{"compound": "RuH₂* dissociation to RuH* + H* at the (0001) surface of ruthenium", "method": "harmonic transition-state theory on optB88-vdW//rev-vdW-DF2", "remark": "the same calculation in rev-vdW-DF2 missed its lab check on barriers", "log10 of the forward rate constant in s⁻¹ (200 °C)": 11.5, "log10 of the forward rate constant in s⁻¹ (300 °C)": 11.8, "log10 of the forward rate constant in s⁻¹ (400 °C)": 12.0, "log10 of the backward rate constant in s⁻¹ (300 °C, per site at unit coverages)": 11.1}
{"compound": "the reaction cyclo[C(CH2CH3)CH2CHCHCHCH]* → PhEt* + H* on Mo(321)", "system": "PhEt: ethylbenzene", "method": "harmonic transition-state theory on r²SCAN+rVV10//rev-vdW-DF2", "remark": "the same calculation in rev-vdW-DF2 missed its lab check on barriers", "log10 of the forward rate constant in s⁻¹ (200 °C)": 10.9, "log10 of the forward rate constant in s⁻¹ (300 °C)": 11.4, "log10 of the forward rate constant in s⁻¹ (400 °C)": 11.8, "log10 of the backward rate constant in s⁻¹ (300 °C, per site at unit coverages)": 2.8}